Computed values

Formula & Symmetry & Functional & Result & measured \\
\hline
TlRb$_{7}$Ge$_{7}$SiTe$_{12}$ & R3 & r²SCAN+rVV10 & density 4.74 g/cm³; energy above competing phases 122 meV/atom; cohesive energy 3.03 eV/atom & - \\
carbon monoxide & Pnma & r²SCAN+rVV10 & density 1.16 g/cm³; energy above competing phases 691 meV/atom; cohesive energy 5.63 eV/atom & CO (solid): density = 929 kg/m³ (65 K) \\
Bi$_{3}$O$_{4}$ & P$\bar{1}$ & r²SCAN+rVV10 & density 9.46 g/cm³; energy above competing phases 29 meV/atom; cohesive energy 3.97 eV/atom; states at Fermi level 0.00 per eV per atom & - \\
Pt$_{3}$NiCoMo$_{2}$ & C2/m & DFT-r2SCAN & density 15.20 g/cm³; energy above competing phases 16 meV/atom; cohesive energy 5.64 eV/atom; states at Fermi level 0.68 per eV per atom & - \\
hexagonal vanadium disilicide & - & DFT-r2SCAN & density 4.75 g/cm³; energy above competing phases -115 meV/atom; cohesive energy 5.13 eV/atom; states at Fermi level 0.52 per eV per atom & density = 4.71 g/cm³ (CrSi2 type, X-ray) \\
NbScO$_{3}$ & Cmc2$_{1}$ & DFT-r2SCAN & density 5.21 g/cm³; energy above competing phases 17 meV/atom; cohesive energy 7.03 eV/atom & - \\
In$_{2}$FeMnO$_{6}$ & Pmmn & r²SCAN+U & density 6.18 g/cm³; energy above competing phases 5 meV/atom & - \\
MoGaCuO$_{5}$ & Pbcn & DFT-r2SCAN & density 5.75 g/cm³; energy above competing phases 35 meV/atom; cohesive energy 5.08 eV/atom & - \\
Ag3BiCl7 & Cm & rev-vdW-DF2 & density 4.44 g/cm³; energy above competing phases 47 meV/atom & - \\
CuCoSe2 & R3m & r²SCAN+rVV10 & density 5.78 g/cm³; cohesive energy 3.85 eV/atom; states at Fermi level 0.638 per eV per atom & - \\
MoScSbO$_{6}$ & Cmmm & r²SCAN+rVV10 & density 5.69 g/cm³; energy above competing phases 74 meV/atom; cohesive energy 5.74 eV/atom & - \\
Ca$_{7}$B$_{2}$ & P2/m & DFT-r2SCAN & density 1.66 g/cm³; energy above competing phases 55 meV/atom; cohesive energy 3.07 eV/atom; states at Fermi level 0.91 per eV per atom & - \\